We ran rev-vdW-DF2 on dissociation of adsorbed AlI4 into AlI3* and I* on Al-terminated Al3Ta(110) (remark: this method puts whole depositions too far uphill; a bond is so stretched that an adsorbate may be little more than its pieces) and found that its ΔE of reaction with adsorbates at infinite separation is -0.70 eV.

We ran optB88-vdW//r2SCAN+rVV10 on the reaction HCOOH → O2CH* + H* (by O-H scission, opening one of the surface's Si-O bonds) on methylated a-SiO2 representing SiOCH, with surface densities of 2.8 nm⁻² for Si-CH3 and 1.4 nm⁻² for OH (A = 1.45 nm² per cell) (remark: not checked against measurements; one patch of a glass that a learned potential made; the slab may have a lower form) and found that its energy of the adsorbed products relative to the separated reactants is 0.19 eV.

We ran optB88-vdW//rev-vdW-DF2 on the reaction IrO(EtCp)* → IrO* + (EtCp)* on Ir(111) (remark: this method puts whole depositions too far uphill) and found that its ΔE of reaction with adsorbates at infinite separation is -0.57 eV.

When the reaction O-H* + Ru(tmm)(CO)3 → O-Ru(CO)3(tmm·H)* (Ru(tmm)(CO)3 = tricarbonyl(trimethylenemethane)ruthenium) at a full inhibitor layer of acetic acid (bound by AcOH + OH* → C2H3O2* + H2O; 4.1 per nm²), less one molecule per cell, on amorphous MoO3 with 4.1 OH per nm² (a model of molybdenum's native oxide) (1.46 nm² cell) is calculated with HSE06-D3(BJ)//r2SCAN+rVV10 (remark: not checked against measurements; a structure isn't fully relaxed; one patch of a glass that a learned potential made; the reference layer relaxed to a lower form), the energy of the adsorbed products relative to the separated reactants is -0.77 eV.

When the reaction Hf(NMe2)4 → Hf(NMe2)4* (between the inhibitors; Hf(NMe2)4 = tetrakis(dimethylamido)hafnium) at a full inhibitor layer of 1,2,4-triazole (bound by triazole → C2H3N3*; 3.8 per nm²), less one molecule per cell, on clean Ru(0001) (A = 1.57 nm² per cell) is calculated with optB88-vdW//r2SCAN+rVV10 (remark: not checked against measurements; the inhibitors move aside, over an unknown barrier), the energy of the adsorbed products relative to the separated reactants is -1.46 eV.

We ran optB88-vdW//r2SCAN+rVV10 on the reaction Ge-H* + BCl3 → Ge-Cl* + BHCl2 on H-terminated Ge(100)-(2×1), one H per surface dimer atom (A = 1.28 nm² per cell) (remark: not checked against measurements) and found that its energy of the adsorbed products relative to the separated reactants is -0.49 eV, its reaction energy to the fully separated products, referenced to the separated reactants is -0.17 eV and its product desorption energy is 0.31 eV.

We ran rev-vdW-DF2 on the surface reaction MoOBr(a) → MoO(a) + Br(a) on the Si termination of hexagonal MoSi2(10-11) (remark: this method puts whole depositions too far uphill; the surface itself rearranges) and found that its ΔE of reaction with adsorbates at infinite separation is 0.31 eV.

We ran optB88-vdW//r2SCAN+rVV10 on the reaction MoOF4 → MoOF3* + F* on clean Mo(110) (A = 1.12 nm² per cell) (remark: not checked against measurements) and found that its energy change from isolated reactants to adsorbed products, surface annealed is -4.32 eV.

When the decomposition of SiHF* into SiF* and H* over Si/Ti-terminated TiSi2(131) in the C54 phase (lattice constants ordered a < b < c) is calculated with r2SCAN+rVV10//rev-vdW-DF2 (remark: not checked against measurements), the ΔE of reaction with adsorbates at infinite separation is 0.21 eV.

We ran r2SCAN+rVV10//rev-vdW-DF2 on the reaction CCCCC* → CCC* + C2* on Al/Co-terminated CoAl(110) (remark: not checked against measurements; the program warned about an electronic state; the energy of spin polarization is rev-vdW-DF2's; the slab's lower magnetic state isn't used) and found that its ΔE of reaction with adsorbates at infinite separation is 0.07 eV.

When the reaction C4H10O3P* + H2O → BuPO3H2 + OH* at a full inhibitor layer of butylphosphonic acid (bound by BuPO3H2 + OH* → PC4H10O3* + H2O; 5.6 per nm²) on Cu2O(100) with 5.6 bridging OH per nm² (a model of copper's native oxide) (1.43 nm² cell) is calculated with optB88-vdW//r2SCAN+rVV10 (remark: r2SCAN+rVV10 missed its lab check on layers' densities and losses), the energy of the adsorbed products relative to the separated reactants is 0.88 eV, the reaction energy to the fully separated products, referenced to the separated reactants is 1.27 eV and the product desorption energy is 0.39 eV.

When the etch step *GaF2 + HCl(g) → *GaF2-Cl + H (on 1 N) (HCl splitting its H-Cl bond) on GaN(0001), with three F for every four top Ga atoms (surface area of 1.05 nm² per cell) is calculated with r2SCAN+rVV10 (remark: not checked against measurements; other bonds change too; the polar slab has an unscreened field), the energy change from the separated reactants to the product is -1.02 eV.